Calculated properties

Crystal; Symmetry; Case; expt.; Method; Remark; Result
monoclinic BaSbAs2; C2/m, No. 12; +2.25% shear strain between [010] and [100]; -; PET-OMAD-S (machine-learned potential); -; "energy relative to the unstrained cell 1.218 meV/atom; shear stress 0.598 GPa"
orthorhombic C2Cl4N3Sb; Cmcm, No. 63; -; -; LDA; doubtful; hole mass (harmonic mean over directions) 1.987 m_e
monoclinic Sc4SiGeSe2; P2/m, No. 10; -; -; PBEsol; -; formation energy -1.26 eV per atom
monoclinic HfTa2W8; C2/m, No. 12; -; -; r2SCAN; -; bulk modulus 267 GPa
trigonal Mg3SSe2; P3m1, No. 156; -; -; HSE12; -; electron effective mass 0.23 electron masses
tetragonal HfFeAl5; P4/mmm, No. 123; -; -; r2SCAN; -; "lattice constant a 4.081 Å; lattice constant c 6.650 Å; density 5.536 g/cm³; mean distance to the nearest neighbour 2.544 Å; shortest distance from Al to its first shell of neighbours 2.408 Å; longest distance from Al to its first shell of neighbours 2.891 Å"
monoclinic CdHgZn2S3Se; Cm, No. 8; -; -; r2SCAN; -; electron effective mass 0.13 electron masses
trigonal SiSn; P-3m1, No. 164; -; -; SG4; -; volume 26.7 Å³ per atom
trigonal Pd2AuAgSn4; P-3m1, No. 164; +0.5% uniaxial strain along [0001]; -; PET-OMat-S (machine-learned potential); -; "energy relative to the unstrained cell 0.097 meV/atom; uniaxial stress, positive in tension 0.249 GPa"
monoclinic Te2SeSO8; Cm, No. 8; +1% uniaxial strain along [010], other dimensions held; -; evGW0@r2SCAN; -; calculated band gap 4.64 eV
tetragonal Na5Co2S4Br; I4mm, No. 107; -; -; r2SCAN; doubtful: it includes the strain energy of another functional's geometry; formation energy -1.15 eV per atom
monoclinic Ru6Cu2IrCo6; Cm, No. 8; -1.6% uniaxial strain along [001]; -; PBEsol; not the ground state; "density of states within about 0.4 eV of the Fermi level 1.335 states/eV per atom; spin polarisation near the Fermi level -11.77 %; largest spin moment on one atom 1.290 μB; energy relative to the unstrained cell 4.195 meV/atom; uniaxial stress, positive in tension -7.214 GPa"
monoclinic NbSn3S2Se6; P2/m, No. 10; -; -; rev-vdW-DF2; -; formation energy -0.47 eV per atom
Zn2SSe; Cm; -; -; SCAN; doubtful: it includes the strain energy of another functional's geometry; energy relative to the Cm order with 44% unlike pairs 1.256 meV/atom
monoclinic C6Cl2Sb2S4; P21/c, No. 14; -; -; rVV10; -; volume 22.7 Å³ per atom
Sr2Rh4NiSb3; P-4m2; -; -; MACE-MPA-0 (machine-learned potential); -; bulk modulus 88 GPa
monoclinic SrV2MoO8; C2/m, No. 12; -; -; PBEsol; doubtful: it relaxed to a cell whose proportions differ from the given one's by over 8%; magnetic moment 0.14 μB per atom
orthorhombic TiSnSe4; Imm2, No. 44; -; -; rev-vdW-DF2; -; volume 24.6 Å³ per atom
orthorhombic Ba3Ge4; Immm, No. 71; at 6 GPa; -; WC; -; density of states within about 0.2 eV of the Fermi level 0.489 states/eV per atom
cubic Ba6ZrO8; Fm-3m, No. 225; -; -; WC; -; formation energy -2.96 eV per atom
ε-Cu3Sn; Pmmn, No. 59; +3% shear strain between [010] and [100]; -; PET-OMat-S (machine-learned potential); -; "energy relative to the unstrained cell 2.131 meV/atom; shear stress 1.627 GPa"
rhombohedral Cu2SnGeS6; R3, No. 146; -; -; r2SCAN+D3(BJ); -; formation energy -0.27 eV per atom
hexagonal barium monoxide (BaO); P63mc, No. 186; -; BaO (NaCl type, Fm-3m): smallest direct gap 3.98 eV (single crystal, 2 K, direct gap at X point); HSE06; -; calculated smallest direct gap 3.866 eV
elpasolite cesium sodium scandium chloride; -; -1% biaxial strain in the (001) plane; -; mBEEF; -; "energy relative to the unstrained cell 1.328 meV/atom; mean in-plane stress, positive in tension -0.513 GPa"